Simulation summary

HISS predicts that Sr2CuGa (R3m) has an electronic density of states near the Fermi level (within about 0.2 eV) of 0.630 states/eV per atom and a mean Fermi speed of 4.153 10⁵ m/s.

BEEF-vdW gives the (100) surface of YCo4Sn2Ge4 (I-42m) (9.8 Å film) an electronic density of states near the Fermi level (within about 0.2 eV) of 0.652 states/eV per atom.

r2SCAN+D3(BJ) predicts that the (110) surface of ZrCu2Zn (Fm-3m) (8.7 Å film) has an electronic density of states near the Fermi level (within about 0.2 eV) of 0.388 states/eV per atom.

HISS predicts that the (10-10) Ti6SnSb2 surface (P-62m) (18.6 Å thick) has an electronic density of states near the Fermi level (within about 0.2 eV) of 0.444 states/eV per atom.

HSE03 predicts that the (110) surface of Fe5PtPd3Ni (P4mm) (7.5 Å film) has an electronic density of states near the Fermi level (within about 0.2 eV) of 0.373 states/eV per atom, a spin polarization near EF of -23.22 % and a maximum atom-resolved spin moment of 3.574 μ_B.

r²SCAN predicts that PdIn (C2/m) has an electronic density of states near the Fermi level (within about 0.2 eV) of 0.348 states/eV per atom.

mBEEF predicts that the (100) ScRhPtSn surface (I-4m2) (8.4 Å thick) has an electronic density of states near the Fermi level (within about 0.2 eV) of 0.619 states/eV per atom.

r2SCAN+rVV10 predicts that the (001) Ni5GeAs2 surface (Immm) (16.8 Å thick) has an electronic density of states near the Fermi level (within about 0.2 eV) of 0.567 states/eV per atom.

DFT-LDA gives HoCu2In (Fm-3m) an electronic density of states near the Fermi level (within about 0.2 eV) of 2.937 states/eV per atom, a mean Fermi speed of 0.974 10⁵ m/s, a spin polarization near EF of -84.34 % and a maximum atom-resolved spin moment of 3.638 μ_B.

SCAN+rVV10 predicts that the (100) WZnAl2 surface (I-4m2) (9.2 Å thick) has an electronic density of states near the Fermi level (within about 0.2 eV) of 0.415 states/eV per atom.

r2SCAN+SOC gives the (101) surface of Zr4AlAs (P4/mcc) (4.2 Å film) an electronic density of states near the Fermi level (within about 0.2 eV) of 1.174 states/eV per atom.

r²SCAN gives the (110) Zr4ZnIn surface (C2/m) (14.5 Å thick) an electronic density of states near the Fermi level (within about 0.2 eV) of 0.656 states/eV per atom.